crystal, case, functional, conduction band minimum below the vacuum level [eV]
hydrophilite (CaCl₂), "(001) face, slab thickness = 10.3 Å", optB88-vdW, 1.66